First-principles data

At the PBE level, lanthanum iron cobalt silicide (La₂FeCoSi₂) in P4̄m2, #115 shows a unit cell dimension a of 4.032 angstrom and a c of 7.400 angstrom.
At the PBEsol level, a Sc dopant on a Ca site (Sc_Ca) in hexagonal Laves phase Mg₂Ca (1/12 substitution) shows a unit cell dimension a of 6.168 angstrom, a c of 9.898 angstrom, an average distance from the dopant site to its 16 nearest neighbors of 3.573 angstrom and a relative change in volume per atom of -1.610 %.
According to PBEsol, a Fe dopant on a Co site (Fe_Co) in RhCo intermetallic in Amm2, #38 (1-in-16 doping, with -1.2% equibiaxial strain parallel to (101̄0)) has a unit cell dimension a of 4.088 angstrom, a cell parameter along the b axis of 2.588 angstrom, a c of 4.578 angstrom, an average distance from the dopant site to its 12 nearest neighbors of 2.589 angstrom and a relative change in volume per atom of 0.073 %.
At the PBEsol level, LaLuO3 in Pnma shows a unit cell dimension a of 5.980 angstrom, a cell parameter along the b axis of 8.325 angstrom and a c of 5.783 angstrom.
At the PBEsol level, a Sb dopant on a Si site (Sb_Si) (site 2 of 2) in ZrHfSi₂O₈ in I4̄m2, #119 (doped with 16.7% antimony) shows a unit cell dimension a of 6.631 angstrom, a c of 6.147 angstrom, an average distance from the dopant site to its 4 nearest neighbors of 1.925 angstrom and a relative change in volume per atom of 4.226 %.
In the lab, NbP (I41md) shows a density of 6.504 g/cm³ (X-ray). According to r2SCAN, NbP in P-6m2 has a unit cell dimension a of 3.332 angstrom, a c of 3.323 angstrom, a mass per unit volume of 6.437 g/cm3, a mean NN distance of 2.542 angstrom and a closest atom–atom distance of 2.542 angstrom.
According to PBEsol, a N dopant on an O site (N_O) (3-fold site) in strontium copper oxide (SrCu₂O₃) in Cmmm, #65 (doped with 16.7% nitrogen) has a unit cell dimension a of 3.870 angstrom, a cell parameter along the b axis of 11.51 angstrom, a c of 3.538 angstrom, an average distance from the dopant site to its 3 nearest neighbors of 1.876 angstrom and a relative change in volume per atom of 0.364 %.
At the PBE level, C substituting for N (site 6 of 8) in Ge3Si3N8 in Pm (1 in 16) shows a unit cell dimension a of 7.940 angstrom, a cell parameter along the b axis of 3.041 angstrom, a c of 7.920 angstrom, an average distance from the dopant site to its 3 nearest neighbors of 1.852 angstrom and a relative change in volume per atom of 1.100 %.
At the PBE level, As substituting for C (site 2 of 5) in Ta2Si3C5 in Cm (1 in 15) shows a unit cell dimension a of 5.603 angstrom, a cell parameter along the b axis of 3.235 angstrom, a c of 13.95 angstrom, an average distance from the dopant site to its 4 nearest neighbors of 2.392 angstrom and a relative change in volume per atom of 4.053 %.
Experimentally, SnS2 (P-3m1) has a = 3.638 Å (2H). According to PBE+D3(BJ), 2H-SnS2 in P-3m1 has a unit cell dimension a of 3.667 angstrom and a c of 5.799 angstrom.
According to PBE, CoAuAs2S2 in P21 has a unit cell dimension a of 5.877 angstrom, a cell parameter along the b axis of 5.914 angstrom, a c of 5.964 angstrom, a mass per unit volume of 7.528 g/cm3, a mean NN distance of 2.366 angstrom and a β (conventional cell) of 90.09 deg.
According to r2SCAN, barium titanium tin oxide (Ba₂TiSnO₆) in Fm3̄m, #225 has a unit cell dimension a of 8.132 angstrom.